Computed values

a shorted capacitor of polar (Pca21) Hf0.5Zr0.5O2 (001) between Mo(110) electrodes (8 cation planes thick, ordered alloy, bcc Mo strained to fit the film, single domain, polarization counted from cubic fluorite, with Si in place of all the outermost cations at its top interface, polarized away from the top interface) was studied in PBEsol on r2SCAN+rVV10 geometries (remark: the same calculation in HSE06 missed its lab check), where its electron barrier height for polarization directed away from the interface equals 1.27 eV, its Φn (P pointing toward the interface) equals 1.24 eV, its p-type SBH (polarization away from the interface) equals 2.81 eV and its φBp at the interface where P points from the film into the electrode equals 2.84 eV.

a short-circuited capacitor of tetragonal P4mm KNbO₃(001) with Ru-terminated RuAl(001) electrodes (17-cation-layer film, NbO₂ termination, CsCl-structured RuAl strained to the film lattice, abrupt monodomain model) was studied in r2SCAN+rVV10 (remark: the same calculation in HSE06 missed its lab check; the electrode is strained by up to 5.8%; sensitive to the k-mesh; carriers spilled into the film in r2SCAN+rVV10, so barriers and fields reflect a pinned band edge, not the interface), where its electron barrier height for polarization directed away from the interface equals 0.50 eV, its Φn (P pointing toward the interface) equals -0.39 eV, its p-type SBH (polarization away from the interface) equals 1.48 eV and its φBp at the interface where P points from the film into the electrode equals 2.36 eV.